DFT results

1. amorphous In-Ga-Zn-O (In:Ga:Zn = 3:1:2), O atom (bonded to 4 In at 2.15 to 2.34 Å), defect-free quenched configuration #7: HSE06 on r²SCAN geometries (remark: such values missed their lab check; a learned potential made the glass) ¹⁷O quadrupolar coupling constant C_Q -1.71 MHz